[PBE0-D3(BJ)//ωB97X-D3(BJ)] gas-phase silylation reaction NbI5 + SiHCl3 → Nb(SiCl3)I4 + HI (remark: not checked against measurements): activation enthalpy at 298 K (from separated reactants, singlet path) = 82.0 kJ/mol
[r²SCAN ΔSCF on r²SCAN+rVV10 geometries] bare NiSi(010), in the setting Pnma, whose b is the shortest axis, C atom (bonded to 3 H and N; one of 8 alike) of intact adsorbed Sn(NMe2)4, coverage 0.44 per nm² (remark: its lab check passed, but had no case like this; the thin slab distorts; the surface is metastable, as it has a lower form; at best metastable, as a reacted form is lower; a charge-transfer final state, so the main line may lie higher): core-level C 1s binding energy (from the Fermi level, calibrated to one measured line) = 285.18 eV
[r²SCAN+rVV10] wurtzite AlN with 8.33% Ca and 8.33% Ti on the cation sublattice, -3% biaxially strained (0001) film, disorder represented by a single Al40Ca4Ti4N48 SQS, concerted polarization flip through the flat-layered hexagonal structure (remark: not checked against measurements): switching barrier = 613.7 meV per formula unit, energy of the reversed state relative to the start, with the dopants left in place = 14.0 meV per formula unit, spontaneous polarization (half the charge switched along c) = 141.8 μC/cm²
[DD-r²SCAN] hexagonal La2O3 [P-3m1], Sb on La's site, net spin 1 μB at charge -1 and 0 μB at charge -2, in a metastable form at charge -2 (remark: one charge is never the lowest (negative U); such values missed their lab check): relaxation energy (charge -1, from the geometry of charge -2) = 1.21 eV, Huang Rhys factor (charge -1, from the geometry of charge -2) = 44, effective phonon energy (charge -1, along the -1/-2 configuration coordinate) = 23 meV, relaxation energy (charge -2, from the geometry of charge -1) = 1.35 eV, Huang Rhys factor (charge -2, from the geometry of charge -1) = 46, effective phonon energy (charge -2, along the -1/-2 configuration coordinate) = 25 meV
[HSE06] bixbyite In2O3 [No. 206], Te dopant on an O site, total magnetization (μB): 0 for q = +2, 1 for q = +1 (remark: one charge is never the lowest (negative U); such values missed their lab check): relaxation energy (charge +2, from the geometry of charge +1) = 1.21 eV, Huang Rhys factor (charge +2, from the geometry of charge +1) = 38, effective phonon energy (charge +2, along the +2/+1 configuration coordinate) = 29 meV, effective phonon energy (charge +1, along the +2/+1 configuration coordinate) = 22 meV
[r²SCAN+rVV10//rev-vdW-DF2] *IrH(CO)4 → *Ir(CO)4 + *H on NH*-precovered Ir(111), 5.8 NH* nm⁻², 1.03 nm² of surface per periodic cell (remark: the same calculation in rev-vdW-DF2 missed its lab check on clean surfaces' barriers; the layer rearranges into a higher form than its reference, and a lower one may exist; an adsorbed state may be short-lived): activation barrier from the adsorbed reactant = 0.14 eV
[r²SCAN+rVV10] TaN(100) slab (cubic polymorph), initially bare, with O surface coverage of 7.8 atoms per square nanometre, reaction 1/2 O2(g) → O(surface), simulation cell with a 0.77 nm² cross-section parallel to the surface (remark: not checked against measurements; a rebuilt layer, which a real surface needn't reach; r2SCAN+rVV10's magnetism here may be an artefact; the starting surface has a lower form): mean reaction energy (from zero up to this coverage) = -4.41 eV, mean reaction energy (from 5.2 per nm² up to this coverage) = -4.46 eV
[r²SCAN+rVV10] α-cristobalite SiO2(101) with 4.9 single silanols per nm², band of the O-H stretch of weakly hydrogen-bonded OH bonded to Si (the lower in wavenumber of 2 such; one mode per cell) at the reacting site before the step Ga-O-H* + HfCl4 → Ga-O-HfCl3* + HCl (earlier: GaMe3 binds at O-H and loses Me as CH4, then H2O replaces the grafted group's Me with OH, releasing CH4 (twice)), 1.6 nm² cell (remark: such values missed their lab check in r2SCAN+rVV10; rough for a hydrogen-bonded group): anharmonic wavenumber (Morse estimate) = 3530 cm-1